Computed values

[r2SCAN] indium monophosphide (InP) (F-43m, cubic), ordered alloy with arsenic at a site fraction x = 1/8 on the phosphorus sublattice, electrically neutral F-43m cell of In8P7As, shear loading along [11-2] on (111), fully relaxed apart from the imposed shear: ε⊥ (normal to the slip plane) at shear strain γ = 42% = -2.4 %, ε⊥ (normal to the slip plane) at shear strain γ = 45.5% = -2.8 %